crystal	space group	method	electron Fröhlich parameter α$_{e}$	polaron binding energy for electrons [meV]	e⁻ polaron eff. mass [m_e]	dimensionless Fröhlich hole–phonon coupling constant	hole polaron binding energy [meV]	average LO phonon energy [meV]
monoclinic Sr$_{2}$Pt$_{3}$O$_{8}$	C2/m	DFT-r2SCAN	2.30	115	3.3	3.18	164	49